Calculated properties

DFT-HSE06 gives Cl at an interstitial site in zircon-type ZrSiO₄ a d_NN(Cl–O) at q = +4 of 1.49 Å, a d_NN(Cl–O) at q = +3 of 1.56 Å, a d_NN(Cl–O) at q = +1 of 1.81 Å, a d_NN(Cl–Si) at q = -1 of 2.26 Å and a d_NN(Cl–Si) at q = -2 of 2.18 Å.
DFT-HSE06 predicts that Cl at an interstitial site in C-type lanthanum oxide (remark: this charge state isn't settled) has a d_NN(Cl–O) at q = +3 of 1.58 Å.